1. wurtzite beryllia, substitutional phosphorus on the oxygen site (PO), uncharged, spin magnetic moment 1 μ_B: DFT (PBEsol) (remark: its small supercell probably lowers the symmetry; from a small supercell, whose images affect the defect strongly) nearest-neighbor P–Be distance 1.92 angstrom, separation of phosphorus from its 2nd nearest neighbouring beryllium atom 1.95 angstrom, 3rd shortest P–Be interatomic distance 1.98 angstrom, P–Be distance (4th nearest Be atom) 1.99 angstrom